β-Si₃N₄(0001) with NH₂ and NH coverages of 6.0 and 6.0 nm⁻², band of the rock of NH2 bonded to Si (the 3rd highest in wavenumber of 3 such; one mode per cell) at the reacting site after the step N-H* + Hf(NEtMe)4 → N-Hf(NEtMe)3* + HNEtMe, 1.5 nm² cell
functional: DFT-PBEsol
remark: not checked against measurements; the product may have lower forms; rough, from few k-points
infrared intensity (per cell, summed over both in-plane directions): 160 km/mol

Ga/1H-WSe₂ free-standing monolayer with a four-Se vacancy cluster made of two adjacent empty columns (one Ga atom)
functional: rev-vdW-DF2 on r2SCAN+rVV10 geometries
remark: not checked against measurements; leaving the opening costs more
barrier to pass through the sheet from where it lands: 0.98 eV
barrier to pass through the sheet from its deepest site: 0.80 eV

bare amorphous Al2O3, surface Al atom (bonded to 3 O, and to C of the adsorbate; 0.1 Å below the adsorbate-free surface's top heavy atom) beside intact adsorbed GaMe3, coverage 0.90 per nm²
functional: r2SCAN on r2SCAN+rVV10 geometries
remark: one small patch, and a learned potential made the glass; partly dissociated, with a bond stretched by over 18%; at best metastable, as a reacted form is lower
Bader charge of Al (ground state): 2.45 e
Bader charge of Al (with the core hole, counting its charge): 2.81 e

(001)-oriented polar orthorhombic HfO₂ (space group Pca2_1) between short-circuited (110)-oriented molybdenum electrodes, 8 cation planes thick, bcc Mo strained to fit the film, abrupt single-domain model, polarization counted from cubic fluorite, with 1/2 O added for each outermost cation at its top interface, polarized toward the top interface
functional: TASK on r2SCAN+rVV10 geometries
remark: not checked against measurements
out-of-plane electric field in the film (negative if it opposes the polarization): -1.2 MV/cm

amorphous SiO2 with 4.1 F per nm², etch step (*O)SiF3 + Cl2(g) → *OCl + SiClF3(g) (Cl2 breaking the last Si-O back bond; once the site has reacted with 1 HF), at a site where one Si atom starts bonded to F at 1.56, F at 1.56, F at 1.57, O at 1.60 Å, 1.45 nm² cell
functional: HSE06-D3(BJ)//r2SCAN+rVV10
remark: not checked against measurements; one patch of a glass that a learned potential made; one site of one small amorphous model; the surface is metastable, as it has a lower form
adsorption energy before reaction (negative if bound): -0.21 eV
reaction energy (from the separated reactants to the separated products): 1.46 eV
reaction energy (from the separated reactants to the separated products, at the best site found): 1.31 eV
reaction energy (from the separated reactants to the adsorbed products, before desorption): 1.10 eV
desorption energy of the gaseous product: 0.36 eV

otherwise H-passivated Si(001)-(2×1) surface, band of the Si-Ge stretch of GeH3 bonded to Si (mixed with the motion of the slab's own bonds; one mode per cell) at the reacting site after the step Ge2H6(g) → GeH3* + GeH3* (at the two atoms of one dimer (bare Si and bare Sn)), 2.4 nm² cell
functional: r2SCAN+rVV10
remark: not checked against measurements; the product may have lower forms; less sure, as it couples to atoms that were held
infrared intensity (per cell, field normal to the surface): 0.1 km/mol

InAl₃As₄ in #215, Ir_Al, an ordered alloy, with the pure elements as reservoirs
functional: r2SCAN with HSE06 band edges
remark: not checked against measurements
formation energy with Fermi level in mid gap: 2.91 eV
most stable charge with Fermi level in mid gap: 0.00 e

hydroxyl-covered monoclinic HfO₂(1̄11) with OH densities of 2.3 nm⁻² (terminal) and 2.3 nm⁻² (bridging), surface O atom (bonded to 2 Hf, and to Cu of the adsorbate; 0.7 Å below the adsorbate-free surface's top heavy atom) beside the adsorbed product of the step O-H* + Cu(hfac)(vtms) → O-Cu(vtms)* + Hhfac (vtms = vinyltrimethylsilane), coverage 0.76 per nm²
functional: HSE06 ΔSCF on r2SCAN+rVV10 geometries
remark: its lab check passed, but had no case like this; the product may have lower forms; less sure, as electrons probably drifted into a level that the hole pulls down
core-level O 1s binding energy (from the vacuum level of the adsorbate-free surface, calibrated to one measured line): 534.81 eV
core-level O 1s binding-energy shift (relative to the substrate's own line): -0.39 eV

adsorbed AlI₃ on dmap-precovered (2.4 nm⁻²) Al/Ni-terminated NiAl(110), 1.64 nm² cell, dmap: 1-dimethylamino-2-propoxide
functional: RPBE//rev-vdW-DF2
remark: the same calculation in rev-vdW-DF2 missed its lab check on clean surfaces; it may split as it lands; the layer has a lower arrangement that the search missed; the clean surface's cell may differ in width
change in adsorption energy from the clean surface (positive if weaker): 1.00 eV

In-Ga-Zn oxide (amorphous, 2:1:1 metal atomic ratio), O atom (neighbours Ga at 1.85 Å (which has 4 O), Zn at 1.99 Å (4 O), In at 2.12 Å (6 O), In at 2.33 Å (5 O)), defect-free, quenched sample 5, 1 eV broadening, energy scale calibrated to ZnO's measured peak
functional: r2SCAN with half a core hole
remark: not checked against measurements; a learned potential made the glass
peak cross-section of the O K-edge absorption (1st of 2 peaks): 0.96 Mb
peak cross-section of the O K-edge absorption (2nd of 2 peaks): 1.08 Mb

dissociation of adsorbed O₂ into 2 O adatoms on Ir(111) at a Cp coverage of 1.2 nm⁻², 1.61 nm² cell
functional: rev-vdW-DF2
O-O distance in the transition state (breaking bond): 1.68 Å
magnitude of the transition state's imaginary frequency (rigid slab): 380 cm-1
net Bader charge on the adsorbate in the transition state: -0.92 e
zero-point correction to the forward barrier: -0.03 eV

amorphous InGaZnO₄ with 6.9 OH/nm², band of the O-H stretch of OH bonded to Ga (one mode per cell) at the reacting site after the step O-H* + O-AlCl2* → (O)2AlCl* + HCl (earlier: AlCl3 monomer binds at O-H and loses Cl as HCl), 1.2 nm² cell
functional: r2SCAN+rVV10
remark: one small patch, and a learned potential made the glass; other bonds also changed, which the equation doesn't show; the product may have lower forms
mean length of the stretching bonds: 0.961 Å
Cartesian force constant between the bond's two atoms (along the bond): 50.4 eV/Å²

supported Zn_5 cluster on bare ZrN(100), lowest form found, unreacted with the surface
functional: DFT-PBEsol
remark: the same calculation in r2SCAN+rVV10 missed its lab check; a larger cell may hold a lower, longer shape
binding energy per atom against isolated adatoms (positive if bound): 0.36 eV
energy to detach one atom as an isolated adatom: 0.50 eV
energy per atom relative to the bulk metal: 0.52 eV
binding energy per atom against free atoms (positive if bound): 1.06 eV
energy to split into adsorbed clusters of 3 and 2 atoms: 0.86 eV

wurtzite AlN in P63mc, Ga on Al's site next to Hf on Al's site, charge 0, spin 1/2, about C1 symmetry, nucleus: N with 4 Al at 1.87 to 1.90 Å, 3.56 Å from the atom with the most spin
functional: r2SCAN on HSE06 geometries
remark: in a test radical the isotropic part was over 25% off the all-electron value
isotropic ¹⁴N hyperfine coupling a: 28.6 MHz
axial ¹⁴N hyperfine coupling b (A∥ = a + 2b): 1.91 MHz

an uncharged 180° domain wall in an SnS-type monolayer of GeS, at -2% strain along the armchair axis with the other axis held, started on a row with an upper metal, two walls per 10 cells
functional: DFT (LDA)
remark: not checked against measurements; the wall may be at a saddle, and functionals differ widely
wall energy (negative if stripes are preferred): 40.55 meV/Å
wall width (from the steepest gradient between rows): 9.0 Å
peak polar displacement between the walls as a share of the uniform layer's: 0.94

Si₄₀O₄₀N₁₈C₁₀H₁₄ model of amorphous SiOCN with 11 at.% hydrogen, reaction Si-N + H2S → Si-SH + H-N of one molecule with one Si-N bond, at one 1.74 Å bond picked as typical, with the attacked Si bonded to 3 O and 1 N, and the leaving N to 1 H and 2 Si at angles of 107° and 139° to the bond
functional: rev-vdW-DF2 on r2SCAN+rVV10 geometries
remark: barely checked against measurements; the glass is a bond-switching model; probably about 0.2 eV too low, to judge by coupled cluster on molecules; the attacked bond doesn't fully break
transition-state energy (relative to the free gas and the empty glass): 2.14 eV
activation barrier (from the molecule's lowest state beside the bond): 2.53 eV

C in #227, Tc_C, net spin 2 μB at charge +1 and 1 μB at charge 0
functional: HISS
remark: such values missed their lab check
emission width at 0 K (electron capture at charge +1): 0.14 eV
emission width at 0 K (hole capture at charge 0): 0.14 eV

4H-SiC in #186, S_C-Oᵢ complex, 4H polytype, charge 0, on the C site with 4 Si at 1.89 Å
functional: DFT (r2SCAN)
remark: such values missed their lab check; the frozen core may make Si's shifts 10 to 20% too large
initial-state Si 2p binding-energy shift from the perfect crystal (mean over 2 atoms 4.3 Å from the defect's centre): -0.36 eV

centrosymmetric orthorhombic (Pbcn) HfO₂ with Ba dopants on 6.25% and Ta dopants on 12.5% of the metal sites, stress-free, one quasi-random Hf26Ta4Ba2O64 cell
functional: DFT (LDA)
remark: not checked against measurements
shortest edge of the pseudocubic cell: 4.910 Å
middle edge of the pseudocubic cell: 5.170 Å
longest edge of the pseudocubic cell: 5.586 Å

the gas-phase protolysis SiCl(CH3)3 + HBr → SiBrCl(CH3)2 + CH4
functional: PBE0-D3(BJ)//ωB97X-D3(BJ)
remark: the same calculation in ωB97M-V missed its lab check on activation energies
activation enthalpy at 298 K (from separated reactants, singlet path): 127.5 kJ/mol

Ru2Al3 in I4/mmm, Al migration by the vacancy mechanism, self-diffusion
functional: DFT (r2SCAN)
relaxation volume (in the lowest state): -6.4 Å³
relaxation volume (at the transition state): -6.1 Å³

gaseous W(C6H6), name: (benzene)tungsten
functional: binary-encounter-Bethe (BEB) theory on G0W0 levels//ωB97X-D3(BJ)
remark: not checked against measurements; a ground state's spin is unsure
electron-impact ionization rate coefficient (Maxwellian electrons, kT = 2 eV): 3.2e-15 m³/s
electron-impact ionization rate coefficient (Maxwellian electrons, kT = 3 eV): 1.4e-14 m³/s
electron-impact ionization rate coefficient (Maxwellian electrons, kT = 5 eV): 5.6e-14 m³/s
electron-impact ionization rate coefficient (Maxwellian electrons, kT = 10 eV): 2.1e-13 m³/s

wet-chemical scission of the zirconium silicate model compound ZrF₃–OSi(OH)₃ at its Zr–O linkage by HF combined with H₃O⁺ in aqueous medium, 3 further explicit waters, etchant at 1 mol/L, its parts already together, a path on which the metal first binds the new group
functional: LC-ωPBE-D3(BJ)/SMD//B3LYP-D4
remark: this method missed its lab check; includes the metal's uptake of water; the metal may hold too few waters; forms with a further bridge, which can be much lower, were left out
Gibbs energy of the reactant complex relative to the separated reactants (25 °C): -45.7 kJ/mol
Gibbs energy of the first transition state relative to the separated reactants (Zr-F forms, 25 °C): -10.0 kJ/mol
Gibbs energy of the first intermediate relative to the separated reactants (with the bond whole and a new group other than water on the metal, 25 °C): -10.8 kJ/mol
Gibbs energy of the second intermediate relative to the separated reactants (with the bond whole and a new group other than water on the metal, 25 °C): -60.2 kJ/mol
Gibbs energy of the third transition state relative to the separated reactants (H transfer, 25 °C): -57.1 kJ/mol
Gibbs energy of the third intermediate relative to the separated reactants (with the bond whole and a new group other than water on the metal, 25 °C): -58.6 kJ/mol

GaN, Ca_Ga-Cd_Ga complex, charge +1, spin 3/2, about C1 symmetry, nucleus: Ga with 4 N at 1.92 to 1.96 Å, 1.96 Å from the atom with the most spin, the lower in isotropic coupling's size of 2 such
functional: DD-PBE0 on HSE06 geometries
remark: a state with opposed spins is lower; the ground state is unsure; the isotropic part lacks core polarization
isotropic ⁶⁹Ga hyperfine coupling a: -31.2 MHz
axial ⁶⁹Ga hyperfine coupling b (A∥ = a + 2b): 0.71 MHz

α-quartz GeO₂, Al_Ge-P_Ge complex, charge +1, spin 1/2, about C1 symmetry, nucleus: Al with 4 O at 1.69 to 1.85 Å, part of the defect, 1.85 Å from the atom with the most spin
functional: r2SCAN on HSE06 geometries
remark: HSE06, which gave the structure, may spread the hole too far; the isotropic part lacks core polarization
isotropic ²⁷Al hyperfine coupling a: -28.8 MHz
axial ²⁷Al hyperfine coupling b (A∥ = a + 2b): 0.55 MHz

amorphous In-Ga-Zn oxide (In:Ga:Zn = 1:4:1), O atom (bonded to 2 In and 1 Ga; 3.90 Å from the defect) at interstitial H (charge -1; as a hydroxyl; nearest metals Ga at 2.4 Å, Ga at 2.5 Å, In at 2.5 Å, Ga at 3.3 Å and Ga at 3.5 Å)
functional: DFT (r2SCAN)
remark: such values missed their lab check; a learned potential made the glass; the structure isn't a minimum in HSE06; metals trap two of the electrons, and in HSE06 such forms are almost never as stable as charge +1; includes a lasting rearrangement of the glass
quadrupole coupling C_Q of ¹⁷O: 4.94 MHz
field-gradient asymmetry η: 0.19

the reaction Rh(cod)(Cp)* → Rh(cyclo[CCH2CH2CHCHCH2CH2CH])(Cp)* + H* on Rh(211), cod: 1,5-cyclooctadiene
functional: optB88-vdW//rev-vdW-DF2
remark: the same calculation in rev-vdW-DF2 missed its lab check; an adsorbate's ring lies on the surface, and has nearly left its metal
activation barrier from the adsorbed reactant: 0.42 eV

polar orthorhombic ZrO₂ (space group 29) with cation-site Zn at 3.12% and compensating O vacancies on 1.56% of the O sublattice, (111) film at 0% biaxial strain, one quasi-random Zr31ZnO63 cell, uniform polarization reversal with oxygen crossing the cation planes, through Pbcm
functional: r2SCAN+rVV10
mean travel of the anions relative to the cations: 0.711 Å
effective charge of an anion over its travel: -2.00 e

amorphous oxide of In and Zn in the atomic ratio 2:1, O atom (bonded to 3 In and 1 Zn at 1.97 to 2.33 Å), defect-free, quenched sample 7
functional: LAK on r2SCAN geometries
remark: such values missed their lab check; a learned potential made the glass
quadrupole coupling C_Q of ¹⁷O: 0.94 MHz

free-standing fluorite (Fm-3m) CeO₂(111) slab with 6 cation layers, 1×2 cell, bare, doped with 1 Zr for Ce per 102 Å² cell, dopants in the second cation layer
functional: r2SCAN+rVV10
remark: not checked against measurements
mean change on doping in the bond vectors of cation layer 1 (counted from the face near the dopants): 0.03 Å
mean change on doping in the bond vectors of cation layer 2 (counted from the face near the dopants): 0.04 Å
mean change on doping in the bond vectors of cation layer 3 (counted from the face near the dopants): 0.02 Å
mean change on doping in the bond vectors of cation layer 4 (counted from the face near the dopants): 0.01 Å
mean change on doping in the bond vectors of cation layer 5 (counted from the face near the dopants): 0.00 Å
mean change on doping in the bond vectors of cation layer 6 (counted from the face near the dopants): 0.00 Å

MgZnO2 (Pmc21) with Mo on 12.5% of the Mg sites (2.6×10²¹ cm⁻³), ordered alloy, periodic array of neutral dopants, at the undoped r2SCAN lattice, site symmetry 1, no spin-orbit coupling
functional: DFT (r2SCAN)
remark: not checked against measurements; the host is distorted throughout the cell; another form is close in energy, and other methods may prefer it
mean energy of the majority-spin Mo d level in the conduction band (above the valence band edge): 4.33 eV
bottom of the majority-spin Mo d level in the conduction band (above the valence band edge): 3.60 eV
top of the majority-spin Mo d level in the conduction band (above the valence band edge): 5.87 eV
filling of the majority-spin Mo d level in the conduction band: 0.0 %
share on Mo of the majority-spin Mo d level in the conduction band: 56 %

S adatom on Ag(100)
functional: r2SCAN+rVV10
remark: not checked against measurements
adsorption energy from the free atom (negative if bound): -4.305 eV